{"formula": "orthorhombic YPt₂Ge(110) surface", "sg": "Pnma", "xc": "r2SCAN+rVV10", "work function [eV]": 4.27}
{"formula": "triclinic Ag₂HgGeTeSe₃", "sg": "P1", "xc": "r2SCAN+rVV10", "bulk modulus [GPa]": 37}
{"formula": "trigonal InGeTe₃(0001) surface", "sg": "P-31m", "xc": "r2SCAN+rVV10", "ionization energy [eV]": 5.49}
{"formula": "tetragonal CsHgBr₂Cl", "sg": "P4/mmm", "xc": "r²SCAN", "bulk modulus [GPa]": 30}
{"formula": "hexagonal ZrO(21-30) surface", "sg": "P-62m", "xc": "PBEsol", "surface energy [J/m²]": 2.02}
{"formula": "monoclinic Ag₂CdSnTe₃Se", "sg": "Cm", "xc": "HSE06", "calculated least direct gap [eV]": 0.57}
{"formula": "B1 TiC(310) surface", "xc": "r²SCAN", "remark": "on (310), O next to Ti, H to C and Ti", "barrier to splitting adsorbed H2O in r2SCAN [eV]": 0.17, "transition-state energy for splitting H2O in r2SCAN [eV]": -0.936}
{"formula": "MgBe2S3", "sg": "Cc", "xc": "HSE06", "calculated band gap [eV]": 4.09}
{"formula": "AlF3", "sg": "Cmcm", "case": "(010) surface", "xc": "r²SCAN", "surface energy [J/m²]": 0.89}
{"formula": "cubic Co₂HfAl", "sg": "Fm-3m", "xc": "r²SCAN", "volume [Å³ per atom]": 13.7}
{"formula": "Zr2CoP", "sg": "P21/m", "case": "(100) surface, no spin", "xc": "PBEsol", "surface energy [J/m²]": 1.88}
{"formula": "rhombohedral BaIr₂O₆(11-20) surface", "sg": "R3", "xc": "r²SCAN", "surface energy [J/m²]": 0.86}
{"formula": "orthorhombic BaCaSi", "sg": "Pnma", "xc": "r²SCAN", "formation energy [eV per atom]": -0.53}
{"formula": "tetragonal Au₈Ga", "sg": "I4/mmm", "xc": "r²SCAN", "magnetic moment [μB per atom]": 0.00}
{"formula": "orthorhombic BaLaCuTe₃(101) surface", "sg": "Pnma", "xc": "HSE06, as a correction to r2SCAN+rVV10", "ionisation energy by HSE06 [eV]": 5.58, "electron affinity by HSE06 at the most stable face [eV]": 4.22}
{"formula": "Sr6In2N", "sg": "Fm-3m", "case": "(111) surface", "xc": "r²SCAN", "surface energy [J/m²]": 0.52}
{"formula": "Sc2Ti2O7", "sg": "C2/m", "xc": "r²SCAN", "depth of the self-trapped hole's level [eV]": 1.92, "hole self-trapping energy [eV]": 0.69}
{"formula": "TbRuCu", "sg": "Imma", "xc": "r²SCAN", "volume [Å³ per atom]": 16.9}
{"formula": "trigonal Sc₂CoAgSn₂(10-12) surface", "sg": "P3m1", "xc": "r2SCAN+rVV10", "surface energy [J/m²]": 1.29}
{"formula": "monoclinic K₂ZrTe₃(102) surface", "sg": "P2₁/m", "xc": "r²SCAN", "surface energy [J/m²]": 0.26}
{"formula": "Si2Se", "sg": "Cmcm", "xc": "HSE06+D3", "formation energy [eV per atom]": -0.20}
{"formula": "InIrO4", "sg": "P2/c", "xc": "r2SCAN+rVV10", "magnetic moment [μB per atom]": 0.00}
{"formula": "orthorhombic Rb₂TaNiSe₄", "sg": "Fddd", "xc": "r2SCANh", "calculated band gap [eV]": 1.97}
{"formula": "Sc2Ge3O9", "sg": "P63/mcm", "xc": "r²SCAN", "remark": "without LO-TO splitting", "highest zone-center phonon [cm⁻¹]": 950}
{"formula": "tetragonal Zr₄O₅N₂", "sg": "I4cm", "xc": "r²SCAN", "formation energy [eV per atom]": -3.13}
{"formula": "cubic ZrCu₅", "sg": "F-43m", "xc": "r2SCAN+rVV10", "volume [Å³ per atom]": 13.1}
{"formula": "monoclinic Sr₂LaSbO₆", "sg": "P2₁/c", "xc": "HSE06", "calculated least direct gap [eV]": 5.72, "calculated band gap with spin-orbit coupling [eV]": 5.51}
{"formula": "orthorhombic InGa₂N₃", "sg": "Cmc2₁", "xc": "HSE06+D3", "volume [Å³ per atom]": 12.3}
{"formula": "Zr3As", "sg": "P42/n", "case": "(231) surface", "xc": "r2SCAN+rVV10", "work function [eV]": 3.74}
{"formula": "tetragonal Mo₅Si₃(411) surface", "sg": "I4/mcm", "xc": "PBEsol", "work function [eV]": 4.43}
{"formula": "tetragonal Ag₂MgGeTe₄", "sg": "I-42m", "case": "neutral silver vacancy, silver chemical potential at its upper limit", "xc": "r2SCAN+rVV10", "formation energy [eV]": 0.25}
{"formula": "hexagonal NdPdAs", "sg": "P6₃/mmc", "xc": "r²SCAN", "volume [Å³ per atom]": 21.5}